## rhombohedral BiI6InNa2 [R3, #146]
LDA (VWN) results
hole effective mass (harmonic mean over directions): 0.480 mₑ

## orthorhombic magnesium silicon nitride [Pna2_1, #33]
AK13 results
hole effective mass (harmonic mean over directions): 1.648 mₑ
median of the optical transition energies: 10.64 eV

## cubic CuSbSr2 [Fm-3m, #225]
WC results
remark: doubtful: the gap is so narrow that the bands may be inverted
hole effective mass (harmonic mean over directions): 0.127 mₑ

## triclinic Ag3CuHg2S8Si2 [P1, #1], P = 1.5 GPa
AM05 results
hole effective mass (harmonic mean over directions): 0.722 mₑ

## triclinic GaInLiNaS4 [P1, #1]
r²SCAN results
remark: doubtful
hole effective mass (harmonic mean over directions): 1.660 mₑ

## orthorhombic FeMg3O4 [Cmmm, #65]
r2SCAN+rVV10 results
remark: not the ground state
hole effective mass (harmonic mean over directions): 4.947 mₑ
highest spin moment of any atom: 3.505 μ_B

## tetragonal O6PbSn2Sr [I-42m, #121]
MN15-L results
hole effective mass (harmonic mean over directions): 1.319 mₑ
median of the optical transition energies: 8.335 eV

## orthorhombic BeCu2GeS4 [Ama2, #40]
r²SCAN results
hole effective mass (harmonic mean over directions): 0.505 mₑ
median of the optical transition energies: 5.296 eV
energy relative to the I-4 ordering: 31.26 meV per atom